Simulation summary

1. Pt15B16As in Cm, dilute-limit As incorporation: r2SCAN (remark: with the As on B) solution energy E_sol of the solute 1.57 eV, E_sol(dopant) at the solubility limit 3.03 eV, volume change per dopant atom 10.5 Å3, binding energy E_bind between a dopant atom and a vacancy 1.01 eV